compound & system & method & remark & result \\
\hline
splitting of SiHN(CH$_{3}$)$_{2}$* into co-products N(CH$_{3}$)$_{2}$* and SiH* on the (111) face of molybdenum & - & rev-vdW-DF2 & this method missed its lab check & reaction barrier measured from the adsorbed reactant 0.49 eV \\
CH$_{3}$NC(CH$_{3}$)O* → CH$_{3}$NC(CH$_{2}$)O* + H* on Ru(10-11) & - & RPBE//rev-vdW-DF2 & - & reaction barrier measured from the adsorbed reactant 0.61 eV \\
the reaction Si3H8* → SiH3SiH2SiH2* + H* on Ni/Si-terminated NiSi(010) (axes b < a < c) & - & RPBE//rev-vdW-DF2 & an adsorbate has partly split; the barrier may be too low, as DFT didn't follow the whole path & reaction barrier measured from the adsorbed reactant 0.28 eV \\
*CH3C(N)(O)N → *CH3C(N)N + *O over Cu(111) & - & optB88-vdW//rev-vdW-DF2 & the same calculation in rev-vdW-DF2 missed its lab check & reaction barrier measured from the adsorbed reactant 0.15 eV \\
reaction cyclo[C(CHC)CCCHCH]* → cyclo[CCCCHCH]* + CHC* on Al-terminated RuAl(100) & - & r2SCAN+rVV10//rev-vdW-DF2 & the same calculation in rev-vdW-DF2 missed its lab check & reaction barrier measured from the adsorbed reactant 1.98 eV \\
cyclo[CCH(O)CH$_{2}$CH$_{2}$CHCHCH$_{2}$CH$_{2}$]* → cyclo[CCH(O)CH$_{2}$CH$_{2}$CCHCH$_{2}$CH$_{2}$]* + H* on Ir(111) & - & optB88-vdW//rev-vdW-DF2 & the same calculation in rev-vdW-DF2 missed its lab check & reaction barrier measured from the adsorbed reactant 0.06 eV \\
decomposition of surface-bound CH$_{3}$NCH$_{2}$ to surface-bound CH$_{3}$N and CH$_{2}$ on aluminum-terminated Al$_{3}$Ta(110) & - & r2SCAN+rVV10//rev-vdW-DF2 & the same calculation in rev-vdW-DF2 missed its lab check & reaction barrier measured from the adsorbed reactant 1.06 eV; apparent activation barrier, referenced to the gas-phase reactant -0.59 eV \\
the reaction Ti(N(CH3)2)2* → Ti(CH3NCH2)(N(CH3)2)* + H* on N/Ti-terminated TiN(100) & - & rev-vdW-DF2 & this method missed its lab check; the barrier may be too low, as DFT didn't follow the whole path; the top lies below the separated reactants or products & reaction barrier measured from the adsorbed reactant 0.40 eV \\
decomposition of surface-bound SiCl$_{3}$N(CH$_{3}$)$_{2}$ to surface-bound N(CH$_{3}$)$_{2}$ and SiCl$_{3}$ on silicon-terminated NiSi$_{2}$(111) & - & rev-vdW-DF2 & this method missed its lab check; only an estimate, as no saddle converged; further bonds break past the saddle & reaction barrier measured from the adsorbed reactant 0.64 eV; apparent activation barrier, referenced to the gas-phase reactant 0.02 eV \\
the reaction SiH3N(C(CH3)(NCH(CH3)2))(CH(CH3)2)* → SiH2N(C(CH3)(NCH(CH3)2))(CH(CH3)2)* + H* on Ni-terminated δ-Ni2Si(100) (axes b < a < c) & - & rev-vdW-DF2 & this method missed its lab check; it probably has a faster way to split; the top lies below the separated reactants or products & reaction barrier measured from the adsorbed reactant -0.02 eV; apparent activation barrier, referenced to the gas-phase reactant -2.79 eV \\
decomposition of surface-bound SiI$_{3}$OH to surface-bound SiI$_{3}$ and OH on silicon-terminated tetragonal WSi$_{2}$(112) & - & RPBE//rev-vdW-DF2 & a lower path, on which other bonds change too, may exist; only an estimate, as no saddle converged; further bonds break past the saddle; the reactant is unbound in this method, so this means little & reaction barrier measured from the adsorbed reactant 0.47 eV \\
CNC(CH2)NC(ads) → CH2CNC(ads) + CN(ads) on Co(0001) & - & r2SCAN+rVV10//rev-vdW-DF2 & the same calculation in rev-vdW-DF2 missed its lab check & reaction barrier measured from the adsorbed reactant 1.30 eV \\
the reaction SiICH2CHCH2* → CH2CHCH2* + SiI* on Si-terminated CoSi2(111) & - & rev-vdW-DF2 & this method missed its lab check & reaction barrier measured from the adsorbed reactant 1.18 eV \\
dissociation of adsorbed SiF$_{3}$ into SiF$_{2}$* and F* on Si-terminated NbSi$_{2}$(10-12) & - & RPBE//rev-vdW-DF2 & the top lies below the separated reactants or products & reaction barrier measured from the adsorbed reactant 0.24 eV \\
reaction Al(CH3CH(CH3)O)(N(CH3)2)* → Al(N(CH3)2)* + CH3CH(CH3)O* on Al-terminated Al3Ti(110) & - & rev-vdW-DF2 & this method missed its lab check & reaction barrier measured from the adsorbed reactant 0.99 eV \\
CN(ads) → C(ads) + N(ads) on Rh(111) & - & r2SCAN+rVV10//rev-vdW-DF2 & the same calculation in rev-vdW-DF2 missed its lab check; the slab's lower magnetic state isn't used & reaction barrier measured from the adsorbed reactant 1.47 eV \\
reaction Al(CH3)2Cl* → Al(CH3)2* + Cl* on Al-terminated θ-CuAl2(001) precovered with 6.8 CH3 per nm² & A = 1.46 nm² & r2SCAN+rVV10//rev-vdW-DF2 & the same calculation in rev-vdW-DF2 missed its lab check on clean surfaces' barriers; the surface itself rearranges; the layer rearranges into a higher form than its reference, and a lower one may exist; the saddle is mainly another motion than the bond's breaking & reaction barrier measured from the adsorbed reactant 0.74 eV; reverse activation energy relative to the separately adsorbed products 0.41 eV; apparent activation barrier, referenced to the gas-phase reactant 0.12 eV \\
breakup of surface-bound HCHO into surface-bound CH$_{2}$ and O fragments on (021)-oriented, Si-terminated C49 TiSi$_{2}$ (crystal axes chosen so that a < c < b) & - & r2SCAN+rVV10//rev-vdW-DF2 & the same calculation in rev-vdW-DF2 missed its lab check; the surface itself rearranges & reaction barrier measured from the adsorbed reactant 0.67 eV \\
reaction Sc(CH3NC(CH3)NCH2)(Me-amd)* → Sc(Me-amd)* + CH3NC(CH3)NCH2* on Al/Sc-terminated Al3Sc(111) & Me-amd: N,N'-dimethylacetamidinate & optB88-vdW//rev-vdW-DF2 & the same calculation in rev-vdW-DF2 missed its lab check & reaction barrier measured from the adsorbed reactant 0.92 eV \\